Crystal  Space group  System  Method  DFT (RPBE) adsorption energy for O* [eV]
Y3Rh2Cu  P-3m1  (0001) surface  RPBE  -2.42
BaSrPb6  P3m1  (0001) surface  RPBE  0.32
L10 CuAu  -  (101) surface  RPBE  1.67